| Crystal | Space group | Theory | Magnetization M [μB per atom] |
|---|---|---|---|
| TaO₅As | P2₁/c | r2SCAN | 0.00 |
| Ga₂Ni₂La₅Si₄ClF | R3m | r2SCAN+rVV10 | 0.00 |
| Y₂Cs₂S₃ | R3̄m | rev-vdW-DF2 | 0.00 |
| SnCu₃ | P3̄m1 | r2SCAN+rVV10 | 0.00 |
| RuSrO₄ | I4₁/amd | r2SCAN | 0.00 |
| alpha-PbO2-type germanium dioxide | - | SCAN | 0.00 |
| SnNi₂Y₂ | Immm | r2SCAN | 0.00 |
| half-Heusler hafnium nickel tin | - | r2SCAN+rVV10 | 0.00 |
| MgTi4C3N2 | P3m1 | r2SCAN | 0.00 |
| Ga₂AgNaO₄ | P3̄m1 | HSE06 | 0.00 |
| Zr3Ta6C7 | P-31m | r2SCAN | 0.00 |
| NaSc3Hf2N6 | P-3m1 | r2SCAN | 0.00 |
| In₃₁AgCa₁₅GeO₆₄ | R3m | r2SCAN | 0.00 |
| Al₂Cu₃ | Cmcm | r2SCAN | 0.00 |
| InBa₃Sb₃ | Cmce | r2SCAN+rVV10 | 0.00 |
| Bi₂ScTh₂Se | P3̄m1 | r2SCAN+rVV10 | 0.00 |